Simulation summary

BeAl2SiN4 (I-42m) by r²SCAN → dE_g/dT near 300 K (fixed lattice, r2SCAN phonons) -0.292 meV/K
CdZn₃S₄ (I4̄2m) by r²SCAN → dE_g/dT near 300 K (fixed lattice, r2SCAN phonons) -0.377 meV/K